{"formula": "CoPt4Fe3", "sg": "I4/mmm, #139", "xc": "DFT-r2SCAN", "remark": "not the ground state; doubtful: the cells may be in different spin or electronic states, so their differences needn't come from the stated change", "net magnetization [μ_B/atom]": 1.4}